MgAg2SiSSe3 (Cm, #8)
functional: HSE06
electron effective mass: 0.19 electron masses

W2Mo3S2Se8 (Cm), sheet, 2 layers
functional: rVV10
electron effective mass: 0.61 electron masses

In2MnHfTiS6 (C2, #5)
functional: r²SCAN
remark: doubtful: the gap is so narrow that the bands may be inverted
electron effective mass: 0.77 electron masses

GaAlSe3 (C2/m, #12)
functional: vdW-DF-C09
electron effective mass: 0.18 electron masses